{"formula": "clean (110) face of AlSb", "case": "neutral Si atom on Al's site, 1.61 nm² cell", "xc": "r2SCAN+rVV10", "Si Bader charge, top atomic layer [e]": 0.08, "Bader charge of Si in the second atomic layer [e]": 0.19, "Bader partial charge on silicon in the 3rd atomic layer [e]": 0.19, "Bader atomic charge of Si in the fourth atomic layer from the surface [e]": 0.20, "q_Bader(Si), sixth atomic layer [e]": 0.18}